Computed values

With HSE06, we obtain for a (001)-oriented surface of TiPd4 (I4/m) (t_film = 3.8 Å) a work function of 4.49 eV.

Calculations on La2PtPd (R-3m) with r2SCAN yield a density of states within about 0.2 eV of the Fermi level of 0.520 states/eV per atom and a mean Fermi velocity of 5.019 10⁵ m/s.

With optB86b-vdW, we obtain for a neutral Sn-on-Ir antisite (5-fold site) in CaIr2Sn2 (P4/nmm) (30 atoms per supercell) a density of states within about 0.4 eV of the Fermi level of 0.411 states/eV per atom.

Calculations on Li4CuNCl2 (Immm) with LDA yield a lowest optical phonon at the zone centre (negative if imaginary) of 115.6 cm⁻¹.

With HSE06, we obtain for Co3Si7 (Im-3m) a calculated widest gap near the Fermi level of 0.455 eV and a calculated gap between filled and empty levels of 0.455 eV.

Calculations on a (100)-oriented surface of Pt2CuZn (I4/mmm) (t_film = 4.0 Å) with HSE06 (remark: doubtful: it includes the strain energy of another functional's geometry) yield a surface energy of 1.82 J/m2.

With r2SCAN, we obtain for Zr6PdSn2 (P31m) a lattice constant a of 8.016 Å and a lattice constant c of 3.573 Å.

With r2SCAN, we obtain for a (010)-oriented surface of CdHg2S2Se (Cmc21) (t_film = 10.9 Å) a surface energy of 0.24 J/m2.

With r2SCAN, we obtain for the (110) surface of MgRhCuSn (F-43m) (11.1 Å film) a surface energy of 1.00 J/m2.

Calculations on a (100)-oriented surface of CaCu2GeS4 (I-42m) (t_film = 14.5 Å) with PBEsol yield an electron affinity of 3.86 eV.

With SOGGA, we obtain for La2IrPd (Fm-3m) a density of states within about 0.2 eV of the Fermi level of 0.645 states/eV per atom and a mean Fermi velocity of 5.289 10⁵ m/s.

With HSE12s, we obtain for a (100)-oriented surface of cesium calcium tribromide (Cmcm) (t_film = 6.4 Å) an electron affinity of 1.53 eV.